First-principles data

compound & symmetry & system & method & remark & work function [eV] \\
\hline
MgYPd₄Sn₂(101̄0) slab & R3̄m & slab thickness = 6.7 Å & DFT-r2SCAN & - & 3.84 \\
ScZr₂Ni₂(101) slab & P4/mbm & slab thickness = 10.4 Å & DFT (LDA) & - & 3.71 \\
Ni₃ZnAl₂(110) slab & P4/mmm & slab thickness = 4.1 Å & DFT-r2SCAN & - & 4.69 \\
InSnBi(110) slab & F4̄3m & slab thickness = 12.9 Å & DFT-HSE06 & - & 4.22 \\
NbGe & P213 & (001) surface, 12.7 Å film & DFT (LDA) & - & 4.38 \\
ScVAu₄(101) slab & P4/mmm & slab thickness = 12.8 Å & DFT-PBEsol & - & 4.84 \\
MgPd₃Au₃(101̄0) slab & P6₃/m & slab thickness = 12.8 Å & DFT-HSE06 & - & 4.69 \\
Ta₂AuAl(100) slab & I4/mmm & slab thickness = 7.8 Å & DFT-PBEsol & - & 4.24 \\
MgCoGa2 & P21/c & (010) surface, 3.6 Å film & DFT (LDA) & doubtful & 4.43 \\
CoB & I41/amd & (110) surface, 4.1 Å film & DFT-PBEsol & - & 5.35 \\
HfNbAu(100) slab & P4/nmm & slab thickness = 6.8 Å & MS0 & - & 3.71 \\
BaFe2H6 & - & (10-11) film, about 9 Å thick (on the ordered crystal's own axes), with F for the outermost H & DFT-r2SCAN & - & 4.06 \\